Calculated properties

Crystal & Space group & Case & Theory & Atomic volume [A^3/atom] \\
\hline
GeSi$_4$ & R3m & -2.25% [11-20] uniaxial strain & PBEsol & 20.3 \\
NbNaO$_2$S & P4/mmm & - & PBEsol & 15.2 \\